First-principles data

* ordered In$_{0.5}$Ga$_{0.5}$AlBSb$_{3}$ (Cm): DFT-PBEsol bulk elastic modulus 59 GPa
* AsGaIn$_{2}$Sb$_{2}$ (Imm2): DFT-PBEsol (remark: without LO-TO splitting) highest Γ-point phonon frequency 220 cm-1
* Al4SeS5 (P1): PBE0 modulus of rigidity (Hill average) 23.93 GPa, Hill Young's modulus E$_{H}$ 57.53 GPa, frequency of the highest optical mode at Γ in the computed cell 509.6 cm-1, ΔE$_{mix}$ vs. Cc Al$_{2}$Se$_{3}$ and Cc Al$_{2}$S$_{3}$ 1.254 meV per atom, Poisson's ratio (Hill) 0.202, longitudinal acoustic velocity (polycrystalline average) 5.026 km s⁻¹
* NiTeW (P3m1): RPA@r²SCAN (remark: doubtful: it includes the strain energy of another functional's geometry) E$_{f}$ 0.64 eV atom⁻¹
* Hg$_{3}$Ni$_{2}$Zr (P6/mmm): r²SCAN+rVV10 E$_{f}$ 0.23 eV atom⁻¹
* Na$_{3}$P$_{2}$SbSr$_{3}$ (P$\bar{6}$2m): DFT-PBEsol (remark: without LO-TO splitting) highest Γ-point phonon frequency 218 cm-1
* BeO (I4/m): DFT-HSE06 calculated min. direct gap 8.421 eV [measured: BeO (P63mc): band gap 10.59 eV (ground-state structure, not zinc-blende; at Γ)]
* AuBa$_{2}$O$_{4}$Sc (P4/mmm): r²SCAN+D3(BJ)-ATM E$_{f}$ -2.80 eV atom⁻¹